compound & system & theory & remark & E$_{vac}$ − E$_{F}$ [eV] \\
\hline
SnTiS$_{2}$Se$_{2}$ & two-dimensional (2D) nanosheet & r2SCAN & - & 6.16 \\
ReMo$_{2}$S$_{6}$ & two-dimensional (2D) nanosheet & rSCAN & - & 4.47 \\
Fe$_{2}$SbPSe$_{6}$ & two-dimensional (2D) nanosheet & PBE & doubtful & 4.43 \\
TiSSe & two-dimensional (2D) nanosheet, in-plane ε$_{xx}$ = ε$_{yy}$ = +3% & PBEsol & - & 5.43 \\
VPBr & two-dimensional (2D) nanosheet, in-plane ε$_{xx}$ = ε$_{yy}$ = +2% & PBEsol & doubtful & 4.18 \\
GaIn$_{2}$Se$_{4}$ & two-dimensional (2D) nanosheet, in-plane ε$_{xx}$ = ε$_{yy}$ = -1.5% & PBEsol & doubtful & 4.13 \\
ReMoS$_{4}$ & two-dimensional (2D) nanosheet, in-plane ε$_{xx}$ = ε$_{yy}$ = +1% & r2SCAN+SOC & - & 4.47 \\
GeSc2S4 & sheet & LDA & doubtful & 5.93 \\
tantalum disulfide & two-dimensional (2D) nanosheet, in-plane ε$_{xx}$ = ε$_{yy}$ = +4% & r2SCAN & - & 6.15 \\
NbWTe₄ & nanosheet & r2SCAN & - & 5.03 \\
CdSnSSe & two-dimensional (2D) nanosheet, at the lattice parameters of SnGeSSe & LDA & - & 4.12 \\
SnTiSe$_{4}$ & two-dimensional (2D) nanosheet & HSE03 & doubtful: this k-mesh is coarse for a metal & 5.73 \\
VSSe & two-dimensional (2D) nanosheet, at the lattice parameters of MoSSe & PBE & doubtful & 5.45 \\
MoReSe4 & sheet, +1.6% uniaxial strain in its plane, at right angles to a shortest lattice vector, other dimensions held & r2SCAN & - & 4.54 \\
MoWTe$_{4}$ & two-dimensional (2D) nanosheet & PBE & - & 4.49 \\
Mo$_{2}$Se$_{2}$TeS & two-dimensional (2D) nanosheet & RPBE & - & 4.81 \\